Calculated properties

1. V4Au2C3 (P-3m1): r²SCAN enthalpy of formation -0.47 eV per atom
2. Ti2BeAl (P4/mmm): r²SCAN enthalpy of formation -0.27 eV per atom
3. Mg19TiO20 (Cmmm): r²SCAN enthalpy of formation -2.93 eV per atom
4. GdGe39AsSe32S7 (P1): r²SCAN enthalpy of formation -0.21 eV per atom